dissociative electron capture by gaseous SiF₃(NH₂) to form the SiF₃⁻ anion and neutral NH₂
functional: r²SCAN-D4//ωB97X-D3(BJ)
remark: not checked against measurements
0 K thermochemical threshold energy: 2.64 eV

gas-phase dissociative electron attachment e⁻ + GeCl3(acac) → GeCl2(acac) + Cl⁻, acac: acetylacetonato
functional: r²SCAN-D4//ωB97X-D3(BJ)
remark: not checked against measurements
0 K thermochemical threshold energy: -0.22 eV

La(SiH₃)₂⁻ (rearranged structure) + SiH₃ product channel of electron attachment to La(SiH₃)₃ in the gas phase
functional: PBE0-D3(BJ)//ωB97X-D3(BJ)
remark: not checked against measurements
0 K thermochemical threshold energy: 0.81 eV

gas-phase ion-pair formation e⁻ + Ir(hfac)(cod) → Ir(hfac)⁻ + cod⁺ + e⁻, cod: 1,5-cyclooctadiene, hfac: hexafluoroacetylacetonato
functional: r²SCAN-D4//ωB97X-D3(BJ)
remark: not checked against measurements; the double hybrid and the other functionals disagree
0 K thermochemical threshold energy: 11.66 eV